triclinic C6H12CoN8O8 (space group No. 2) | r2SCAN+rVV10 | DOS effective mass md* of the conduction band: 12 m_0 | effective conduction band density of states (300 K): 1e+21 cm⁻³ | gap to the next-higher conduction band in the same spin channel: 0.43 eV | mdh*: 19 m_0 | valence-band effective DOS at 300 K: 2e+21 cm⁻³ | spacing between the uppermost valence band and the next one of like spin: 0.10 eV
Ta3W(PO4)6 (space group R3) | r2SCAN+U | DOS effective mass md* of the conduction band: 6.4 m_0 | effective conduction band density of states (300 K): 4e+20 cm⁻³ | gap to the next-higher conduction band in the same spin channel: 0.00 eV | energy distance to the bottom of the conduction band of opposite spin: 0.02 eV | mdh*: 17 m_0 | valence-band effective DOS at 300 K: 1.8e+21 cm⁻³
monoclinic silver cadmium indium sulfide (AgCd2InS4) (space group No. 8) | r2SCAN+rVV10 | DOS effective mass md* of the conduction band: 0.14 m_0 | effective conduction band density of states (300 K): 1.3e+18 cm⁻³ | energy separation to the next conduction band: 1.27 eV | effective mass (holes): 0.89 m_0 | mdh*: 2.1 m_0 | valence-band effective DOS at 300 K: 7.7e+19 cm⁻³
tetragonal thallium barium tantalum oxide (Tl2BaTa2O7) (space group No. 139) | r2SCAN | DOS effective mass md* of the conduction band: 1.1 m_0 | effective conduction band density of states (300 K): 3.1e+19 cm⁻³ | energy separation to the next conduction band: 0.07 eV | effective mass (holes): 1.3 m_0 | mdh*: 3.3 m_0 | valence-band effective DOS at 300 K: 1.5e+20 cm⁻³